Calculated properties

O vacancy near the interface of HfO2/SiO2 on Si(001) (model 2), 0.5 Å into the amorphous SiO2 from interface 1, the upper (001) face of Si against SiO2, total charge 0, reaction: Si-Si + H2O → Si-OH + H-Si
functional: DFT (r2SCAN)
remark: one path at one site in one model; the bonds that change differ from those named; only H's modes are counted; not checked against measurements
zero-point energy of the transition state minus that of the reactant state, with hydrogen: -0.156 eV
zero-point vibrational energy (ZPVE) correction to the forward barrier height, deuterium case: -0.111 eV
ZPE(transition state) − ZPE(final state) for hydrogen: -0.080 eV
ZPE correction to the reverse activation energy (D): -0.057 eV
ZPE correction to the reaction energy (H): -0.076 eV
zero-point energy correction to the reaction energy, with deuterium: -0.054 eV